First-principles data

Task: estimate the GGA-PBEsol result for RbCl2F(010) (Cm, No. 8) (9.2-Å-thick slab).
Answer: theoretical smallest direct gap 2.687 eV

Q: What does HSE give for the point defect Zr_Ta (site 1 of 2) in Bi4Ta2O11 (P-1, No. 2) (substitution level 1/4)?
A: The theoretical widest band gap in the vicinity of the Fermi level is 2.656 eV, the theoretical HOMO-LUMO gap is 0.889 eV, the net magnetic moment of the simulation cell (spin only) is 1 μB and the maximum site-projected spin moment is 0.194 μB.

Q: What does SevenNet-0 (machine-learned potential) give for CaScTiPt2 (I-4m2, No. 119)?
A: The C44 is 3.39 GPa, the VRH Poisson's ratio is 0.443, the vL (polycrystal) is 3.611 km/s, the aggregate shear-wave velocity VS is 1.157 km/s and the ΘD (elastic) is 140.7 K.

Task: estimate the r²SCAN+D3(BJ) result for an atomically thin sheet of HfTiV2Se8 (C2/m, No. 12) (layer count 2).
Answer: average nearest-neighbour interatomic distance 2.537 Å, out-of-plane distance between the outermost atoms 9.391 Å and mean interlayer d-spacing 6.130 Å

Task: estimate the GGA-PBEsol result for Cd2MnNbO6 (C2, No. 5) (remark: not the ground state).
Answer: electron effective mass 0.64 m_0

Task: estimate the GAM result for the neutral point defect Vac_Fe (site 3 of 4) in Fe7Co (R-3m, No. 166) (simulation box of 32 atoms).
Answer: near-Fermi-level density of states (DOS, window half-width ≈ 0.4 eV) 0.742 states/eV per atom, spin polarization near EF -65.69 %, net magnetic moment of the simulation cell (spin only) 80.22 μB and maximum site-projected spin moment 2.879 μB

Q: What does GGA-PBEsol give for Ti6RhCu (Fmmm, No. 69)?
A: The near-Fermi-level density of states (DOS, window half-width ≈ 0.4 eV) is 1.023 states/eV per atom.

Task: estimate the r²SCAN+SOC result for ScZnIn(10-10) (P-62m, No. 189) (13.1-Å-thick slab) (remark: doubtful: it includes the strain energy of another functional's geometry).
Answer: surface energy γ 1.2 J/m^2

Q: What does SevenNet-0 (machine-learned potential) give for a neutral Ni-on-S antisite (4-fold site) in Ni4AuS8 (F-43m) (26-atom cell, from the pure elements)?
A: The formation enthalpy is 1.1 eV.

Q: What does HSE give for the point defect Nb_Mo in Ti2WMoTe8 (Pmm2, No. 25) (substitution level 1/4) (remark: doubtful: it includes the strain energy of another functional's geometry)?
A: The ΔE_sub is -1.0 eV.

Task: estimate the r²SCAN result for a neutral K vacancy (4-fold site) in K3NiO2 (P41212) (24-atom cell).
Answer: average outward breathing displacement of the defect's nearest neighbours 0.224 Å and max. displacement of host atoms 0.760 Å

Q: What does r²SCAN give for the point defect Mg_Si in Co3Si (P63/mmc, No. 194) (substitution level 1/6) (remark: doubtful: the cells may be in different spin or electronic states, so their differences needn't come from the stated change)?
A: The near-Fermi-level density of states (DOS, window half-width ≈ 0.4 eV) is 0.917 states/eV per atom.

Task: estimate the r²SCAN+SOC result for a neutral H interstitial in Cu3BiO4 (Pm-3n) (32-atom cell).
Answer: near-Fermi-level density of states (DOS, window half-width ≈ 0.4 eV) 0.380 states/eV per atom

Q: What does mBEEF give for SrAuZn2Sn(100) (I4mm, No. 107) (8.9-Å-thick slab) (remark: doubtful)?
A: The near-Fermi-level density of states (DOS, window half-width ≈ 0.2 eV) is 0.350 states/eV per atom.

Task: estimate the LDA result for InNiGe(110) (F-43m, No. 216) (10.4-Å-thick slab) (remark: doubtful: it includes the strain energy of another functional's geometry).
Answer: surface energy γ 1.2 J/m^2

Q: What does GGA-PBEsol give for a (11-20) slab of FrZnBi (thickness ~9 Å, Sb replacing the outermost Bi atoms)?
A: The ionisation energy is 3.5 eV.

Q: What does HSE give for LaAgSeTe (P21/c, No. 14)?
A: The theoretical widest band gap in the vicinity of the Fermi level is 1.254 eV and the theoretical HOMO-LUMO gap is 1.254 eV.

Task: estimate the GGA-PBEsol result for the (010) surface of PtSeTe (P21/m) (9.8 Å film) (remark: doubtful).
Answer: near-Fermi-level density of states (DOS, window half-width ≈ 0.2 eV) 0.403 states/eV per atom

Task: estimate the HSE03 result for the point defect Ru_Rh in HfRh2Ga (I4/mmm, No. 139) (substitution level 1/16).
Answer: near-Fermi-level density of states (DOS, window half-width ≈ 0.4 eV) 0.214 states/eV per atom

Task: estimate the EV93 result for Fe3Co3Pt (I4mm, No. 107).
Answer: magnetic moment per atom 2.0 μ_B/atom

Task: estimate the GGA-PBEsol result for the point defect P_N (next to 3 Nb and 3 V) in Nb3V2N5 (P-6m2, No. 187) (substitution level 1/20).
Answer: near-Fermi-level density of states (DOS, window half-width ≈ 0.4 eV) 0.218 states/eV per atom

Task: estimate the GGA-PBEsol result for Zn3Sb2(100) (P-1, No. 2) (16.9-Å-thick slab).
Answer: average nearest-neighbour interatomic distance 2.580 Å, geometric slab thickness excluding atomic radii 15.68 Å and minimum atomic pair distance r_min 2.488 Å

Q: What does HSE give for the (11-20) surface of Ga3B2NP4 (R3m) (5.2 Å film) (remark: doubtful: it includes the strain energy of another functional's geometry)?
A: The surface energy γ is 0.9 J/m^2.

Q: What does r²SCAN give for the point defect Pb_Ca (13-fold site) in Ca4In2O (I41/amd, No. 141) (substitution level 1/16)?
A: The near-Fermi-level density of states (DOS, window half-width ≈ 0.4 eV) is 0.319 states/eV per atom.

Q: What does SOGGA give for the neutral point defect Vac_Sb (site 1 of 3) in In4AsSb3 (Pm, No. 6) (32-atom host supercell, chemical potentials taken from the elemental phases) (remark: doubtful: it includes the strain energy of another functional's geometry)?
A: The formation enthalpy is 2.3 eV.

Q: What does HISS give for LaGd2Al3F18 (Immm, No. 71)?
A: The maximum site-projected spin moment is 6.913 μB.

Q: What does BEEF-vdW give for a neutral Cu vacancy in SrCu2SnSb2 (P-3m1) (24-atom cell)?
A: The near-Fermi-level density of states (DOS, window half-width ≈ 0.4 eV) is 0.255 states/eV per atom.

Task: estimate the r²SCAN+D3(BJ)-ATM result for the (100) surface of Ga5As4Sb (I-4) (9.1 Å film).
Answer: theoretical energy gap 1.1 eV

Task: estimate the r²SCAN result for Te substituting for Sb in Al5As3Sb2 (Cm) (1 in 6).
Answer: unit-cell parameter a 7.198 Å, lattice parameter b 20.77 Å, cell parameter along the c axis 4.155 Å, mean dopant-site bond length (CN = 4) 2.736 Å and relative change in volume per atom -0.229 %

Q: What does GGA-PBEsol give for La2Al2Ge(100) (Cmcm, No. 63) (6.1-Å-thick slab) (remark: doubtful: the cells may differ in a second way, such as a distortion that only some of them made, so their differences needn't come from the stated change)?
A: The surface energy γ is 1.1 J/m^2.

Q: What does SOGGA give for NbMnRh6 (P4/mmm, No. 123)?
A: The near-Fermi-level density of states (DOS, window half-width ≈ 0.4 eV) is 0.982 states/eV per atom, the spin polarization near EF is 22.00 % and the maximum site-projected spin moment is 3.282 μB.

Task: estimate the HSE result for the point defect C_N (site 1 of 2) in Al6N2P3As (Cm, No. 8) (substitution level 1/6).
Answer: theoretical widest band gap in the vicinity of the Fermi level 1.028 eV and theoretical HOMO-LUMO gap 0.000 eV